[DFT-HSE06] MoV4Zr (F-43m, No. 216), substitutional Cr on the vanadium site (Cr_V), sublattice concentration 1/16: DOS within ~0.4 eV of E_F = 0.873 states/eV per atom
[DFT-HSE06] V3N2 (R-3c, No. 167), neutral vanadium monovacancy (v_V), 40-atom supercell: DOS within ~0.4 eV of E_F = 0.368 states/eV per atom
[DFT-PBEsol] Al2GaN3 (P31m, No. 157), (10-10) face, thickness t = 4.7 Å: CBM depth below vacuum = 3.76 eV
[DFT-PBEsol] TiNbCAs (P-6m2), Sb substituting for As (next to 6 Ti), 1 in 8: DOS within ~0.4 eV of E_F = 0.372 states/eV per atom
[optPBE-vdW] AlB2 (P6/mmm, No. 191), substitutional Cr on the Al site (Cr_Al), 12.5% Cr doping: DOS within ~0.4 eV of E_F = 0.196 states/eV per atom, spin polarisation near the Fermi level = -5.72 %
[DFT-PBEsol] Ga4SiGeSe2 (I-4): electron effective mass m* = 0.04 m0
[rev-vdW-DF2] C11b Cr2Al (I4/mmm), Cd substituting for Al, 1 in 9: DOS within ~0.4 eV of E_F = 0.793 states/eV per atom
[DFT-r2SCAN] AlAgCoTi (P4mm, No. 99), (110) face, thickness t = 8.0 Å: surface energy γ = 1.51 J/m^2
[DFT-r2SCAN] bcc V, Sb at a substitutional site (Sb_V), sublattice concentration 1/32: a-axis lattice constant = 2.999 Å, average distance from the dopant site to its 8 nearest neighbors = 2.723 Å, volume change per atom = 1.645 %
[DFT-PBEsol] AuCoHf2 (P2_1/m, No. 11): formation energy = -0.47 eV/atom
[MS-PBEl] YbPb (P4/mmm), (101) surface, 5.5 Å film: vacuum work function = 3.33 eV
[SG4] HgCuAgGeSe4 (I-4, No. 82), neutral Se monovacancy (V_Se), 32-atom supercell: theoretical energy separation between the highest filled and lowest empty states = 0.126 eV
[HSE06+D3] ZrPt2Se5Te (Cm), sheet, 1 layer: theoretical direct band gap = 1.500 eV
[PET-OMat-S+D3(BJ) (machine-learned potential)] Hf4SSe7 (Pm, No. 6), neutral Hf self-interstitial (Hf_i), 24 atoms per supercell, pure elements as reference: formation energy E_f = -1.16 eV
[DFT-r2SCAN] GaZnSr (P6_3/mmc, No. 194), (11-20) face, thickness t = 9.1 Å: mean NN distance = 2.750 Å, film thickness measured between the outermost atomic centers = 6.700 Å, shortest interatomic distance d_min = 2.457 Å
[SOGGA] BaLaAu4 (P6/mmm), (11-20) surface, 9.5 Å film (remark: doubtful: it includes the strain energy of another functional's geometry): surface energy γ = 0.93 J/m^2
[DFT-r2SCAN] SnIn5Ag3Au3Pd3 (R3, No. 146): cell volume per atom = 20.0 Å³/atom
[DFT-r2SCAN] AgPt5Mg6 (P2/m, No. 10), (001) face, thickness t = 6.8 Å: vacuum work function = 4.25 eV
[r2SCAN+rVV10] Al4SrO7 (C2/c, No. 15), substitutional Ni on the Al site (Ni_Al) (site 1 of 2), sublattice concentration 1/8: energy of substitution = 6.60 eV
[DFT-PBEsol] Lu2Si2O7 (P2_1/c, No. 14): bulk modulus = 148 GPa
[DFT (LDA)] RuRhZnSn (F-43m), (110) surface, 8.7 Å film: vacuum work function = 4.95 eV
[r2SCAN+D3(BJ)] Ta2PtS4Se2 (C2/m, No. 12), sheet, layer count 2: DOS within ~0.2 eV of E_F = 0.152 states/eV per atom
[TASK] IrAsTe (Pca2_1, No. 29), (010) face, thickness t = 18.5 Å: ionization potential (IP) = 4.91 eV
[HSE12s] GaScMg (P6_3/mmc, No. 194), (10-10) face, thickness t = 8.2 Å: theoretical electronic band gap = 0.00 eV